DFT results

Compound, Space group, Case, Functional, Remark, Wavenumber of the lowest-lying optical phonon at the Brillouin zone centre (negative if imaginary) [cm^-1]
Sr2ZrNbO6, P4/mmm, -, MACE-MPA-0 (machine-learned potential), -, -80.54
Sr2CaWO6, Pmmn, -, GGA-PBEsol, -, -162.3
TiN, -, "+2% uniaxial strain along [001], other dimensions held", GGA-PBEsol, -, 474.6
wurtzite SiGe, -, -1% uniaxial strain along [1-100], PET-MAD-S 1.6 (machine-learned potential), -, 81.25
NdAuPb, P63mc, -, MACE-MPA-0 (machine-learned potential), -, 53.31
Tl2InGaSe4, I-42m, -, DFT-LDA, -, 15.93
PbHfO2S, P4/mmm, at 12 GPa, GGA-PBE, -, -182.7
WMoN2, Pmma, -, PET-OMat-S (machine-learned potential), -, -79.14
YIr5, P6/mmm, -, r²SCAN, -, -45.31
In2Al3P2As3, R3m, at 4 GPa, GFN1-xTB (tight binding), -, -25.21
Zn6SSe5, R3, -, SevenNet-l3i5 (machine-learned potential), -, 54.04
WMo, R-3m, at 9 GPa, SevenNet-l3i5 (machine-learned potential), doubtful: it relaxed to a cell whose proportions differ from the given one's by over 8%, 53.91